First-principles data

formula; symmetry; theory; mean atomic volume [Å³ per atom]
monoclinic La-Y-Sn compound LaYSn₂; Pm; hybrid DFT (HSE06); 30